Computed values

Formula; Symmetry; Functional; Energy separation ΔE to the next valence band [eV]
Rb5PTe; P4/mmm; r2SCAN+rVV10; 0.36